Compound  Symmetry  Theory  Result  experiment
C$_{3}$N$_{2}$Zr$_{8}$  C2/m, no. 12  r²SCAN+rVV10  calculated density 6.52 g/cm^3; energy relative to competing phases 28 meV/atom; cohesive energy 7.37 eV/atom; DOS(E$_{F}$) 0.36 per eV per atom  -
SrCu2O2  I41/amd  r2SCAN meta-GGA  calculated density 5.61 g/cm^3; energy relative to competing phases 29 meV/atom; cohesive energy 4.58 eV/atom  density 5.54 g/cm³ (single crystal, X-ray density, X-ray diffraction)
B$_{2}$CCe  R$\bar{3}$m, no. 166  r2SCAN meta-GGA  calculated density 6.06 g/cm^3; energy relative to competing phases -29 meV/atom; cohesive energy 6.59 eV/atom; DOS(E$_{F}$) 0.54 per eV per atom  -
CaSrZn$_{2}$  Pmc2$_{1}$, no. 26  r2SCAN meta-GGA  calculated density 3.70 g/cm^3; energy relative to competing phases 20 meV/atom; cohesive energy 1.92 eV/atom; DOS(E$_{F}$) 0.71 per eV per atom  -
Cu$_{2}$LiSn  P6$_{3}$/mmc, no. 194  r2SCAN meta-GGA  calculated density 7.00 g/cm^3; energy relative to competing phases 15 meV/atom; cohesive energy 3.34 eV/atom; DOS(E$_{F}$) 0.21 per eV per atom  -
Ga$_{2}$PdZr  Cmcm, no. 63  r2SCAN meta-GGA  calculated density 8.37 g/cm^3; energy relative to competing phases 11 meV/atom; cohesive energy 4.58 eV/atom; DOS(E$_{F}$) 0.47 per eV per atom  -
AlCV$_{2}$ MAX phase  P6$_{3}$/mmc, no. 194  r2SCAN meta-GGA  calculated density 4.95 g/cm^3; energy relative to competing phases -43 meV/atom; cohesive energy 5.73 eV/atom; DOS(E$_{F}$) 0.59 per eV per atom  density 4.81 g/cm³ (polycrystal)
Ge$_{2}$O$_{7}$Sc$_{2}$  P$\bar{1}$, no. 2  r2SCAN meta-GGA  calculated density 4.55 g/cm^3; energy relative to competing phases 55 meV/atom; cohesive energy 5.96 eV/atom  -
CaCuSi$_{2}$  P2$_{1}$/m, no. 11  r2SCAN meta-GGA  calculated density 3.76 g/cm^3; energy relative to competing phases 34 meV/atom; cohesive energy 4.26 eV/atom; DOS(E$_{F}$) 0.18 per eV per atom  -
Mo$_{3}$RbS$_{3}$  P6$_{3}$/m, no. 176  r2SCAN meta-GGA  calculated density 4.91 g/cm^3; energy relative to competing phases -44 meV/atom; cohesive energy 4.74 eV/atom  -
As$_{2}$Sc$_{7}$Te$_{2}$  Imm2, no. 44  r2SCAN meta-GGA  calculated density 4.92 g/cm^3; energy relative to competing phases 59 meV/atom; cohesive energy 4.56 eV/atom; DOS(E$_{F}$) 0.49 per eV per atom  -
Na$_{2}$Se$_{3}$Sn  P2$_{1}$/c, no. 14  r²SCAN+rVV10  calculated density 4.07 g/cm^3; energy relative to competing phases 28 meV/atom; cohesive energy 3.23 eV/atom  Na2Se3Sn (monoclinic): density 3.92 g/cm³ (experimental density)